Simulation summary

tetragonal Cu3CoPtNi (P4mm) was studied in PBEsol, where its ρ equals 11.78 g/cc, its mean nearest-neighbor separation equals 2.496 Å, its a-axis length equals 2.623 Å, its lattice parameter c equals 10.32 Å and its mean Cu-site bond distance (CN = 12) equals 2.561 Å. Within r2SCAN, ZrPtSi3 (P2/m) is found to have a ρ of 7.385 g/cc, a mean nearest-neighbor separation of 2.421 Å, an a-axis length of 4.116 Å, a b-axis length of 3.845 Å, a lattice parameter c of 10.70 Å and an angle between the a and c axes of the conventional cell of 100.2 degrees. tetragonal MgGeSe2 (P4/mmm) was studied in r2SCAN, where its ρ equals 4.962 g/cc, its mean nearest-neighbor separation equals 2.764 Å, its a-axis length equals 3.928 Å, its lattice parameter c equals 5.529 Å and its mean Se-site bond distance (CN = 6) equals 2.773 Å. Within r2SCAN, Ta3Cr2Rh (P4/mmm) is found to have a ρ of 13.78 g/cc, a mean nearest-neighbor separation of 2.657 Å, an a-axis length of 3.106 Å, a lattice parameter c of 9.365 Å and a mean Cr-site bond distance (CN = 14) of 2.855 Å. Within r2SCAN, rhombohedral Mn4SnSe8 (R-3m) (spins antiparallel between neighbouring (10-10) planes) is found to have a ρ of 5.176 g/cc and a mean nearest-neighbor separation of 2.558 Å. Hf2TaZrS8 (P3m1) was studied in r2SCAN+rVV10, where its ρ equals 5.645 g/cc, its mean nearest-neighbor separation equals 2.529 Å, its a-axis length equals 3.576 Å, its lattice parameter c equals 23.52 Å and its mean Zr-site bond distance (CN = 6) equals 2.546 Å. Sc2LiAgTe4 (Ima2) was studied in HSE06, where its ρ equals 5.568 g/cc, its mean nearest-neighbor separation equals 2.819 Å, its a-axis length equals 9.910 Å, its b-axis length equals 9.893 Å, its lattice parameter c equals 8.701 Å and its mean Te-site bond distance (CN = 5) equals 2.892 Å. UPd2Ge2 (I4/mmm) was studied in PBEsol, where its ρ equals 11.33 g/cc, its mean nearest-neighbor separation equals 2.575 Å, its a-axis length equals 4.082 Å, its lattice parameter c equals 10.49 Å and its mean Ge-site bond distance (CN = 5) equals 2.471 Å. In experiments on it, a = 4.2, c = 10.23 Å (ThCr2Si2 type).